Simulation summary

| crystal | space group | theory | longest Ta–neighbour distance in the first coordination sphere [Å] |
|---|---|---|---|
| ScGaTa2O8 | Imm2, No. 44 | GGA-PBE | 2.083 |